Simulation summary

When GaSb is calculated with an eight-band fit to r²SCAN with spin-orbit coupling, the effective Kane energy in the fit to r2SCAN's bands is 18.30 eV, the mass of the lowest empty band at Γ in the fit to r2SCAN's bands is 0.021 m₀ and the heavy holes' mass along [100] in the fit to r2SCAN's bands is 0.24 m₀.